Computed values

| formula | case | theory | remark | result |
|---|---|---|---|---|
| the reaction CH3CO* → CH3* + CO* on Rh(111) precovered with 11.9 O per nm² | 1.01 nm² cell | harmonic transition-state theory on r2SCAN+rVV10//rev-vdW-DF2 | the same calculation in rev-vdW-DF2 missed its lab check on clean surfaces' barriers; the slab's lower magnetic state isn't used | base-10 logarithm of the forward reaction rate constant in s⁻¹ at 200 °C -0.3; base-10 logarithm of the forward reaction rate constant in s⁻¹ at 300 °C 2.0; base-10 logarithm of the forward reaction rate constant in s⁻¹ at 400 °C 3.6; log10 of the backward rate constant in site⁻¹ s⁻¹ at 300 °C and unit coverages -3.1 |
| reaction MoO$_{2}$Cl$_{2}$* + Si* → MoO$_{2}$Cl* + SiCl* on Mo(321) precovered with 5.4 Si per nm² | slab area 1.11 × 10⁻¹⁴ cm² per cell | harmonic transition-state theory on RPBE//rev-vdW-DF2 | it may split as it lands; the barrier may be too low, as DFT didn't follow the whole path; may be too fast, as any rise to the separated fragments isn't counted | log₁₀(k$_{1}$/s⁻¹), forward step, per site with θ = 1 for each adsorbed reactant, T = 200 °C 3.5; log₁₀(k$_{1}$/s⁻¹), forward step, per site with θ = 1 for each adsorbed reactant, T = 300 °C 5.1; log₁₀(k$_{1}$/s⁻¹), forward step, per site with θ = 1 for each adsorbed reactant, T = 400 °C 6.2 |
| the reaction Ir(CH2CHCHCH2)(Cp)* + H* → Ir(CH2CHCHCH2)* + CpH* on Ir(211) precovered with 5.5 H per nm² | 1.82 nm² cell | harmonic transition-state theory on RPBE//rev-vdW-DF2 | the barrier may be far too high, as the path may not begin at the reactant's lowest pose; the barrier may be too low, as DFT didn't follow the whole path; a lower path may have been missed; DFT didn't follow the whole path; the saddle is mainly another motion than the bond's breaking; may be too fast, as any rise to the separated fragments isn't counted | log₁₀(k$_{1}$/s⁻¹), forward step, per site with θ = 1 for each adsorbed reactant, T = 200 °C -12.0; log₁₀(k$_{1}$/s⁻¹), forward step, per site with θ = 1 for each adsorbed reactant, T = 300 °C -7.7; log₁₀(k$_{1}$/s⁻¹), forward step, per site with θ = 1 for each adsorbed reactant, T = 400 °C -4.7 |
| the reaction HfCp(NH)Cl* → Hf(HCl)CpN* on Hf/N-terminated HfN(100) | - | harmonic transition-state theory on RPBE//rev-vdW-DF2 | probably too high; no saddle, and the path may rise further; a reactant or product has no intact minimum | base-10 logarithm of the forward reaction rate constant in s⁻¹ at 200 °C -24.5; base-10 logarithm of the forward reaction rate constant in s⁻¹ at 300 °C -17.8; base-10 logarithm of the forward reaction rate constant in s⁻¹ at 400 °C -13.0 |
| adsorbed HCOOH → adsorbed HCOO + adsorbed H on Ru(10$\bar{1}$5) bearing 2.4 Me-amd ligands per nm² | 1.69 nm² cell, Me-amd: N,N'-dimethylacetamidinate | harmonic transition-state theory on r2SCAN+rVV10//rev-vdW-DF2 | the same calculation in rev-vdW-DF2 missed its lab check on clean surfaces' barriers | base-10 logarithm of the forward reaction rate constant in s⁻¹ at 200 °C 12.4; base-10 logarithm of the forward reaction rate constant in s⁻¹ at 300 °C 12.6; base-10 logarithm of the forward reaction rate constant in s⁻¹ at 400 °C 12.7; log10 of the backward rate constant in site⁻¹ s⁻¹ at 300 °C and unit coverages 0.7 |
| surface reaction AlCl3I* → AlCl2I* + Cl* over θ-CuAl2(101) (Al/Cu termination) | - | harmonic transition-state theory on rev-vdW-DF2 | this method missed its lab check on barriers | base-10 logarithm of the forward reaction rate constant in s⁻¹ at 200 °C 12.4; base-10 logarithm of the forward reaction rate constant in s⁻¹ at 300 °C 12.4; base-10 logarithm of the forward reaction rate constant in s⁻¹ at 400 °C 12.4; log10 of the backward rate constant in site⁻¹ s⁻¹ at 300 °C and unit coverages 7.6 |
| surface step SiH$_{3}$N(CH$_{3}$)$_{2}$(ads) → N(CH$_{3}$)$_{2}$(ads) + SiH$_{3}$(ads) on Co/Si-terminated CoSi(100) with a preadsorbed CO coverage of 3.4 nm⁻² | slab area 1.17 × 10⁻¹⁴ cm² per cell | harmonic transition-state theory on r2SCAN+rVV10//rev-vdW-DF2 | the same calculation in rev-vdW-DF2 missed its lab check on clean surfaces' barriers; an adsorbed state may be short-lived; it may split as it lands; the energy of spin polarization is rev-vdW-DF2's; only an estimate, as no saddle converged; the slab's lower magnetic state isn't used; may be too fast, as any rise to the separated fragments isn't counted | base-10 logarithm of the forward reaction rate constant in s⁻¹ at 200 °C 0.2; base-10 logarithm of the forward reaction rate constant in s⁻¹ at 300 °C 2.5; base-10 logarithm of the forward reaction rate constant in s⁻¹ at 400 °C 4.2 |
| surface reaction CH$_{3}$CH(CH$_{3}$)NCHCH$_{3}$_ads → CH$_{3}$CH(CH$_{3}$)NCCH$_{3}$_ads + H_ads on NiSi(010) terminated by both Ni and Si atoms (axis convention b < a < c) | - | harmonic transition-state theory on r2SCAN+rVV10//rev-vdW-DF2 | the same calculation in rev-vdW-DF2 missed its lab check on barriers | base-10 logarithm of the forward reaction rate constant in s⁻¹ at 200 °C 6.7; base-10 logarithm of the forward reaction rate constant in s⁻¹ at 300 °C 7.9; base-10 logarithm of the forward reaction rate constant in s⁻¹ at 400 °C 8.7; log10 of the backward rate constant in site⁻¹ s⁻¹ at 300 °C and unit coverages 5.7; log10 of the reactive sticking probability at 300 °C 0.0 |